DFT results

- amorphous InGaZnO₄ surface with 6.9 OH groups per nm², band of the Zn-O stretch of O bonded to Ga, In and Zn (mixed with the In-O stretch of O bonded to Ga, In and Zn; skeletal bend at Ga bonded to five O; one mode per cell) at the reacting site after the step O-H* + ZnEt2 → O-ZnEt* + C2H6, 1.2 nm² cell: rev-vdW-DF2 (remark: one small patch, and a learned potential made the glass; the product may have lower forms) mean length of the bonds involved in the stretch 1.882 angstrom
- O loss from WOF* to give WF* and O* on the Si-terminated (112) facet of tetragonal-phase WSi₂ already covered by 9.6 O adatoms per nm², 1.24 nm² cell: harmonic transition-state theory on optB88-vdW//rev-vdW-DF2 (remark: the same calculation in rev-vdW-DF2 missed its lab check on clean surfaces' barriers; the surface itself rearranges; the layer rearranges into a higher form than its reference, and a lower one may exist; the layer has a lower arrangement that the search missed; the barrier may be too high, as the path starts above the reactants' lowest state; the saddle has no imaginary mode on a rigid slab; the search may have missed a lower arrangement of the layer; may include a further rebuilding of the surface; the barrier may be too low, as DFT didn't follow the whole path) log10 of the forward rate constant in s⁻¹ at 200 °C -9.5, log10 of the forward rate constant in s⁻¹ at 300 °C -5.6, log10 of the forward rate constant in s⁻¹ at 400 °C -2.9